Simulation summary

When a Ga atom (bonded to 4 O; 3.10 Å from the defect) at interstitial H (charge +1; as a hydroxyl; nearest metals In at 2.6 Å, In at 2.7 Å, Ga at 3.0 Å, Ga at 3.1 Å and Zn at 3.1 Å) in amorphous InGaZnO4 of low density (5.24 g/cm³) is calculated with DFT (r2SCAN) (remark: such values missed their lab check; a learned potential made the glass; the sign means little, as η is near 1), the ⁷¹Ga quadrupolar coupling constant C_Q is 23.3 MHz and the ηQ is 0.93.